Computed values

According to r²SCAN, the (100) surface of Mg4W3TeO16 (P2) has a surface formation energy of 2.94 J/m².
At the r²SCAN level, RbPb<sub>2</sub>BiSe<sub>4</sub> (rubidium lead bismuth selenide) (R-3m, rhombohedral) shows a total magnetic moment per atom of 0.00 μB/atom.
At the evGW0 level, hafnon (hafnium silicate) shows a calculated VBM–CBM gap of 8.57 eV. Experiment gives HfSiO4 (amorphous) a band gap of 6.0 eV.
At the the study of a defect (r2SCAN, against HSE06's band edges) level, interstitial H in Rb3TaO4 (Pnma) shows a ΔE<sub>f</sub> of the defect at midgap under optimal growth conditions for its formation of 0.30 eV.
At the r²SCAN level, the (001) B<sub>2</sub>CaGeO<sub>6</sub> surface (C2/c, monoclinic) (remark: with the H2O and NH3 split) shows a relative energy of adsorption ΔE<sub>ad</sub>(H<sub>2</sub>O) − ΔE<sub>ad</sub>(NH<sub>3</sub>) at a surface metal or metalloid ion of -0.32 eV.
According to r²SCAN, W6Re2PtC7 (P-6m2) has a cell volume per atom of 10.9 A^3/atom.
According to r²SCAN, YGa<sub>2</sub>Al intermetallic (P-3m1, trigonal) has a total magnetic moment per atom of 0.00 μB/atom.
According to the study of adsorption in HSE06+D4 (starting from r2SCAN+rVV10's structures), the (100) surface of Zn2BeTe3 (Imm2) has a HSE06-D4 adsorption energy of CO of -0.36 eV.
According to r2SCAN+rVV10, In<sub>2</sub>AlAs<sub>3</sub> (indium aluminum arsenide) (Cmc2<sub>1</sub>, orthorhombic) has a calculated direct band gap of 0.82 eV.
At the r²SCAN level, a (10-13) slab of RhPt<sub>3</sub>Sb<sub>4</sub> (rhodium platinum antimonide) (P-3m1, trigonal) shows a surface formation energy of 0.76 J/m².
At the r²SCAN level, Hf<sub>2</sub>Ti<sub>2</sub>N<sub>3</sub> (hafnium titanium nitride) (R-3m, rhombohedral) shows a shear modulus of 133 GPa and an elastic modulus (E) of 335 GPa.
According to r²SCAN, a (010) slab of Fe<sub>9</sub>Al<sub>2</sub>B<sub>9</sub> (iron aluminum boride) (Cmcm, orthorhombic) has a surface formation energy of 2.35 J/m².
At the r²SCAN level, FeRu<sub>3</sub>Al<sub>4</sub> intermetallic (Im-3m, cubic) shows a mean energy for a set of vacant lattice sites of 0.99 eV.
According to r²SCAN, a (21-30) slab of HfZr<sub>2</sub> intermetallic (P6/mmm, hexagonal) has a workfunction of 3.81 eV.
According to r²SCAN, ThPdSn intermetallic (F-43m, cubic) (elements: metals) (remark: another defect is cheaper) has a lowest formation energy of an A<sub>B</sub> + B<sub>A</sub> antisite defect pair of 4.03 eV.
According to r²SCAN, Al<sub>15</sub>CrN<sub>16</sub> (aluminum chromium nitride) (P3m1, trigonal) has a crystallographic density D<sub>x</sub> of 3.37 g/cm3, a decomposition energy (negative if stable) of 57 meV atom⁻¹ and a cohesive energy (E<sub>coh</sub>) of 5.71 eV per atom.
At the r²SCAN level, Ba<sub>5</sub>PtAuAl<sub>18</sub> intermetallic (P-1, triclinic) shows a shear modulus of 38 GPa and an elastic modulus (E) of 95 GPa.
At the r²SCAN level, TaCo<sub>3</sub> intermetallic (P6<sub>3</sub>/mmc, hexagonal) shows an E<sub>f</sub> of -0.08 eV per atom.
According to r²SCAN, the (100) Al<sub>6</sub>FHNa<sub>8</sub>O<sub>26</sub>Si<sub>6</sub> surface (P1, triclinic) (remark: may be polar) has a surface formation energy of 1.24 J/m².
According to r2SCAN+rVV10, a (100) slab of CsPaO<sub>3</sub> (cesium protactinium oxide) (Pm-3m, cubic) (remark: may be polar) has a surface formation energy of 1.38 J/m².
According to r²SCAN, FeOsAl<sub>4</sub> intermetallic (I4<sub>1</sub>/amd, tetragonal) has an E<sub>f</sub> of -0.42 eV per atom.
At the r²SCAN level, a dilute Cu impurity in Ti<sub>2</sub>V<sub>4</sub>C<sub>5</sub> (titanium vanadium carbide) (C2/m, monoclinic) shows an E<sub>sol</sub>(Cu) of 3.32 eV, a copper solution energy E<sub>sol</sub> at saturation of 3.32 eV, a volume change per Cu solute atom of 1.7 Å³ and an enthalpy of solution at saturation relative to that from the pure element of 0.00 eV.
According to r2SCAN+rVV10, a (110) slab of PdAlTe<sub>2</sub> (palladium aluminum telluride) (I-42d, tetragonal) has a surface formation energy of 0.23 J/m².
According to r²SCAN, the (01-12) OsSSe surface (R3, rhombohedral) has a surface formation energy of 1.62 J/m².
According to r²SCAN, Ni7Pd2 (Immm) has a crystallographic density D<sub>x</sub> of 9.85 g/cm3, a decomposition energy (negative if stable) of 44 meV atom⁻¹, a cohesive energy (E<sub>coh</sub>) of 4.49 eV per atom and a density of states at the Fermi level of 1.01 per eV per atom.
At the r²SCAN level, UB2 (P6/mmm) (remark: the magnetic order is undecided) shows a total magnetic moment per atom of 0.40 μB/atom.
At the r2SCAN+rVV10 level, LiTl<sub>5</sub>Ag<sub>4</sub>S<sub>10</sub> (lithium thallium silver sulfide) (I-4, tetragonal) shows a calculated VBM–CBM gap of 0.10 eV.
According to r²SCAN, LiBaAlAs<sub>2</sub> (lithium barium aluminum arsenide) (Fddd, orthorhombic) has a shear modulus of 26 GPa and an elastic modulus (E) of 64 GPa.
According to GGA-PBEsol, the (10-3) Ga<sub>2</sub>S<sub>7</sub>TeY<sub>10</sub> surface (Pm, monoclinic) has a surface formation energy of 0.72 J/m².
According to r²SCAN, the (112) GeNi<sub>6</sub>Si surface (P4/mmm, tetragonal) (remark: on (112), C nearest to Ni, O to Si, at a higher saddle than the lowest, with the bond at 1.22 Å) has an E<sub>TS</sub> for CO<sub>2</sub> dissociation in r2SCAN of 0.67 eV.
According to r²SCAN, BaCr<sub>5</sub>Se<sub>6</sub>Te<sub>2</sub> (C2/m, monoclinic) (remark: the magnetic order is undecided) has a total magnetic moment per atom of 0.00 μB/atom.
At the GGA-PBEsol level, B<sub>14</sub>Si<sub>3</sub>Ta<sub>11</sub>TiW (Pmmn, orthorhombic) shows a crystallographic density D<sub>x</sub> of 12.50 g/cm3, a decomposition energy (negative if stable) of 25 meV atom⁻¹ and a density of states at the Fermi level of 0.22 per eV per atom.